| Compound | Symmetry | Case | Method | Remark | Result |
|---|---|---|---|---|---|
| titanium disilicide | Cmcm | Ti-site W | PBEsol | not checked against measurements | formation energy relative to that of W's most stable site (extreme Ti-rich limit, where a native defect costs no energy) 0.25 eV; formation energy relative to that of W's most stable site (extreme Si-rich limit, where a native defect costs no energy) 0.00 eV; formation energy relative to that of W's most stable site (chemical potentials midway between their two extremes) 0.00 eV |
| amorphous HfO2 film surface with an areal OH density of 6.7/nm² | - | inhibitor layer of hexafluoroacetylacetone (enol) (bound by Hhfac + OH* → C5HO2F6* + H2O), 1.19 nm² supercell, coverage of 0.8 molecules/nm² | r2SCAN+rVV10 | one patch of a glass that a learned potential made | fraction of the surface covered by the molecules' van der Waals spheres 0.32; diameter of the widest opening 6.4 Å; mean height of the molecules' top atoms above the surface 2.9 Å |
| interstitial H in a stack with an a-ZrO2 dielectric and Pt(111) top and bottom electrodes | - | 7.8 Å from the electrode's outer plane at interface 2, in the amorphous ZrO2, 9.9×10¹³ per cm² | r2SCAN | one site in one model; includes a wider rearrangement of the stack; only one void was searched; not checked against measurements | formation energy at the electrode's Fermi level (against H2 molecules) -1.27 eV |
| CH3O(ads) on Rh(211) | - | in-plane cell area 1.07 nm² | rev-vdW-DF2 | the surface itself rearranges | mean formation energy per adsorbate (10.3 per nm², against CH4(g), H2O(g) and H2(g)) 1.23 eV |
| β-Si3N4 | P63/m | O on N's site, on the N site with 3 Si neighbours at a mean 1.73 Å, net spin 1 μB at charge 0 and 0 μB at charge -1 | HSE06 | one charge is never the lowest (negative U); such barriers missed their lab check, and real ones can be far lower | classical capture barrier from the configuration-coordinate curves (electron capture at charge 0) 0.12 eV; Marcus capture barrier (electron capture at charge 0) 0.11 eV; classical capture barrier from the configuration-coordinate curves (hole capture at charge -1) 1.68 eV; Marcus capture barrier (hole capture at charge -1) 1.20 eV |
| bare silicon (001) wafer surface, 2×1 reconstructed | - | reaction Si2H6(g) → Si2H5* + H* (dissociative adsorption; Si2H5 goes to the Si atom and H to the As atom) at the two atoms of one dimer (bare Si and bare As), A = 2.36 nm² per surface cell | HSE06-D3(BJ)//r2SCAN+rVV10 | r2SCAN+rVV10 missed its lab check on barriers; a lower path may exist; its electronic state is in doubt | activation barrier (from the adsorbed state) 1.20 eV; transition-state energy (relative to the separated reactants) 0.35 eV; reverse barrier 1.77 eV; overall barrier (largest rise from any state to a later one) 1.20 eV |
| aluminum substituting for gallium together with added hydrogen near the amorphous HfO2/amorphous InGa3Zn2O8 interface | - | 1.1 angstroms inside the InGa3Zn2O8 (amorphous) from interface 1 | r2SCAN | one site in one model; this method missed its lab check | O-H bond length (charge state +1) 0.977 Å; harmonic O-H stretch wavenumber (charge state +1) 3432 cm-1; anharmonic O-H stretch wavenumber (charge state +1) 3143 cm-1; harmonic O-D stretch wavenumber (charge state +1) 2498 cm-1; anharmonic O-D stretch wavenumber (charge state +1) 2346 cm-1 |
| gaseous SiF3(OEt)⁺ | - | doublet, cation of: ethoxytrifluorosilane | ωB97X-D3(BJ) | - | zero-point energy 2.070 eV |